[r2SCAN+rVV10] cubic Al(100) on a cubic BaSnO3(100) substrate (remark: this method failed a lab check: work of separation): separation work = 2.24 J/m2
[r2SCAN+rVV10] hexagonal PbI2(0001) [4H polytype] on a SnSe(100) [Pnma] substrate: separation work = 0.235 J/m2, shortest nearest-neighbor distance across the interface = 3.82 Å, interface dipole = -0.0272 eV
[r2SCAN+rVV10] rhombohedral Ga2O3(01-12) on a rhombohedral RhF3(01-12) substrate: separation work = 1.70 J/m2, shortest nearest-neighbor distance across the interface = 1.84 Å, interface dipole = -2.33 eV
[r2SCAN+rVV10] rhombohedral Al2O3(01-12) on a rhombohedral IrF3(01-12) substrate, coincidence cell 3: separation work = 1.91 J/m2, shortest nearest-neighbor distance across the interface = 1.71 Å, interface dipole = -2.29 eV
[r2SCAN+rVV10] Fm-3m Co2MnSn(100) on R3m ZrCl2(0001) (remark: this method failed a lab check: work of separation): separation work = 0.591 J/m2
[r2SCAN+rVV10] cubic Ta(110) on an orthorhombic Ni2Si(101) substrate: separation work = 4.94 J/m2, shortest nearest-neighbor distance across the interface = 2.38 Å, work function difference (Ta minus Ni2Si) = -0.0635 eV
[r2SCAN+rVV10] Pnma SrSnO3(010) on Pbam PbZrO3(001): separation work = 2.67 J/m2, shortest nearest-neighbor distance across the interface = 2.06 Å, interface dipole = -1.20 eV
[r2SCAN+rVV10] Fm-3m RbCl(100) on R-3m TlSbTe2(10-14): separation work = 0.313 J/m2, shortest nearest-neighbor distance across the interface = 3.25 Å, interface dipole = -0.963 eV